Computed values

MgO (space group Fm-3m), Re on Mg's site, charge -1 / HSE06 / Re self-force constant (same in all directions): 24.6 eV/Å²